First-principles data

crystal & space group & theory & theoretical smallest valence-to-conduction band separation at the same k-point [eV] \\
\hline
InGa3TeSe3 & R3m & DFT-HSE06 & 1.45 \\